{"formula": "Hf2Fe3Ga4", "sg": "Fmmm, No. 69", "xc": "r²SCAN", "formation energy [eV/atom]": -0.35}
{"formula": "BaMn2Si2O7", "sg": "C2/c", "xc": "r2SCAN+U", "electron occupation of the 5p subshell per barium atom": 5.9, "normalized first moment of the occupied Ba 5p projected density of states about the VBM [eV]": -11.81, "electron occupation of the 3d subshell per manganese atom": 5.2, "normalized first moment of the occupied Mn 3d projected density of states about the VBM [eV]": -2.34, "electron occupation of the 3p subshell per silicon atom": 0.9, "normalized first moment of the occupied Si 3p projected density of states about the VBM [eV]": -5.42}
{"formula": "La2MgNi3As4", "sg": "P-4m2", "xc": "r²SCAN", "formation energy [eV/atom]": -0.92}
{"formula": "Ca3Cu2Ga7", "sg": "R-3m, No. 166", "xc": "r²SCAN", "Ca 3d PDOS at EF (states/eV/Ca atom)": 0.34, "Cu 3d PDOS at EF (states/eV/Cu atom)": 0.079, "Ga 4s PDOS at EF (states/eV/Ga atom)": 0.060, "Ga 4p PDOS at EF (states/eV/Ga atom)": 0.30}
{"formula": "Fr2NaCeI6", "sg": "Fm-3m, No. 225", "xc": "r2SCAN+U", "electron effective mass [mₑ]": 44.00}
{"formula": "La2PdPt4Ga3", "sg": "P-4m2, No. 115", "xc": "r²SCAN", "unsigned quadrupole coupling constant (QCC) of Pd [MHz]": 24.8, "highest pure quadrupole resonance frequency of palladium [MHz]": 7.44}
{"formula": "C14 Laves phase KAg2", "xc": "r²SCAN", "interband imaginary permittivity ε″ at 3 eV": 3.3, "interband imaginary permittivity ε″ at 5 eV": 2.7}
{"formula": "Zr3Ni2AuZn3", "sg": "P-62m, No. 189", "xc": "r²SCAN", "average net Bader charge per Zr atom [e]": 1.58, "average net Bader charge per Ni atom [e]": -1.34, "average net Bader charge per Au atom [e]": -1.29, "average net Bader charge per Zn atom [e]": -0.25}
{"formula": "VPd14Sn", "sg": "P4/mmm", "xc": "r²SCAN", "theoretical band gap [eV]": 0.00}
{"formula": "AuZn11In", "sg": "C2/m, No. 12", "xc": "r²SCAN", "bare intraband plasma frequency ħω_p [eV]": 6.75, "minimum principal-axis bare plasma energy ħω_p,min [eV]": 6.60, "energy of the lowest plasmon mode [eV]": 11.62, "−ε′/ε″ (633 nm)": 1.4, "solar absorptance at zero transmittance [%]": 16, "fraction of daylight transmitted by a 10-nm-thick film [%]": 12}
{"formula": "BaCuP", "sg": "P213", "xc": "HSE06", "theoretical minimum direct band gap [eV]": 1.74, "theoretical fundamental gap including spin–orbit effects [eV]": 1.48}
{"formula": "MoCr5", "sg": "Cmmm, No. 65", "xc": "r²SCAN", "elastic stiffness constant C11 [GPa]": 275, "elastic stiffness constant C12 [GPa]": 80.3, "elastic stiffness constant C13 [GPa]": 27.8, "elastic stiffness constant C22 [GPa]": 273, "elastic stiffness constant C23 [GPa]": 26.5, "elastic stiffness constant C33 [GPa]": 322}
{"formula": "CsPuO4", "sg": "P21/c, No. 14", "xc": "r²SCAN", "formation energy [eV/atom]": -2.42}
{"formula": "SrNdIO6", "sg": "P-31c", "xc": "r²SCAN", "volume [Å³ per atom]": 15.7}
{"formula": "LaCoGa4", "sg": "Cmcm", "xc": "r²SCAN", "interband imaginary permittivity ε″ at 3 eV": 16, "interband imaginary permittivity ε″ at 5 eV": 8.6}
{"formula": "RbLuCoO3", "sg": "Cmcm, No. 63", "xc": "r2SCAN+U", "electron density-of-states effective mass [mₑ]": 5.3, "conduction band effective density of states Nc at 300 K [cm⁻³]": 3.1e+20, "energy distance to the next-lowest conduction band with the same spin orientation [eV]": 0.19, "hole effective mass [mₑ]": 2.5, "DOS effective mass m*_DOS (holes) [mₑ]": 4.1, "300 K effective density of valence-band states NV [cm⁻³]": 2.1e+20}
{"formula": "CeCr(BO3)2", "sg": "R-3", "xc": "r2SCAN+U", "closest B–O contact distance [Å]": 1.38, "closest Cr–O contact distance [Å]": 1.99, "closest Ce–O contact distance [Å]": 2.44}
{"formula": "RbNaZrO3", "sg": "C2/c, No. 15", "xc": "r²SCAN", "splitting of the top two valence bands [eV]": 0.00}
{"formula": "LuPt2Si", "sg": "Pnma, No. 62", "xc": "r²SCAN", "Lu 5d PDOS at EF (states/eV/Lu atom)": 0.43, "Lu 4f PDOS at EF (states/eV/Lu atom)": 0.002, "Pt 5d PDOS at EF (states/eV/Pt atom)": 0.16, "Si 3p PDOS at EF (states/eV/Si atom)": 0.25}
{"formula": "ordered PtSe0.5S0.5", "sg": "P-4m2, No. 115", "xc": "HSE06", "theoretical minimum direct band gap [eV]": 1.47, "theoretical fundamental gap including spin–orbit effects [eV]": 1.38, "theoretical direct gap Eg,dir with spin-orbit coupling included [eV]": 1.38}
{"formula": "TaNb6Sb", "sg": "Amm2, No. 38", "xc": "r²SCAN", "unsigned quadrupole coupling constant (QCC) of Sb [MHz]": 89.0, "highest pure quadrupole resonance frequency of antimony [MHz]": 26.3}
{"formula": "Ta4NiAs", "sg": "I422, No. 97", "xc": "r²SCAN", "intensity reflection coefficient at 450 nm [%]": 51, "intensity reflection coefficient at 550 nm [%]": 49, "intensity reflection coefficient at 633 nm [%]": 51, "intensity reflection coefficient at 650 nm [%]": 52}
{"formula": "RbKMnSe2S", "sg": "C2/m, No. 12", "xc": "r2SCAN+rVV10", "volume [Å³ per atom]": 29.6}
{"formula": "ZrNi2", "sg": "Fd-3m", "xc": "r²SCAN", "L* value": 83, "color coordinate a*": 2, "CIELAB yellow-blue coordinate b*": 9, "CIELAB chroma": 9}
{"formula": "Cs6CaF8", "sg": "R-3, No. 148", "xc": "r²SCAN", "closest Ca–F contact distance [Å]": 2.28, "closest Cs–F contact distance [Å]": 2.92}
{"formula": "Tl2PbNpS4", "sg": "P2/m, No. 10", "xc": "r2SCAN+rVV10", "closest Np–S contact distance [Å]": 2.66, "closest Pb–S contact distance [Å]": 2.93, "closest Tl–S contact distance [Å]": 3.12}
{"formula": "C5H6BrNO4S", "sg": "P21/c, No. 14", "xc": "r2SCAN+rVV10", "me* (25° from a*) [mₑ]": 6.7, "effective mass of electrons at an angle of 4° to [10−1] [mₑ]": 10}
{"formula": "orthorhombic perovskite SrUO3", "xc": "r2SCAN+U shifted to the HSE06 gap", "RI (long-wavelength limit)": 2.00, "ε∞": 4.01, "refractive index at a wavelength of 589 nm": 2.07, "long-wavelength birefringence": 0.023, "double refraction for 589 nm light": 0.026, "direct absorption onset at α = 1 μm⁻¹ [eV]": 2.87}
{"formula": "YPd3Zn9", "sg": "C2/m, No. 12", "xc": "r²SCAN", "incompressibility [GPa]": 112}
{"formula": "Ba4Ru3TaO12", "sg": "R-3m, No. 166", "xc": "r2SCAN shifted to the HSE06 gap", "refractive index at 589 nm (E ⊥ c)": 2.48, "index of refraction along c at a wavelength of 589 nm": 1.78}
{"formula": "LiH2F3", "sg": "Pnma", "xc": "r2SCAN+rVV10 shifted to the HSE06 gap", "direct absorption onset at α = 1 μm⁻¹ [eV]": 10.91, "theoretical excess of the optical onset over the energy gap [eV]": 0.27, "direct absorption onset at α = 10 μm⁻¹ [eV]": 11.25, "direct optical absorption coefficient α at λ = 589 nm [per μm]": 0.00, "η_max of an ideal 0.5 μm thick solar cell (direct transitions only) [%]": 0.0}
{"formula": "SrCa2CuF8", "sg": "P-1, No. 2", "xc": "r²SCAN", "incompressibility [GPa]": 60}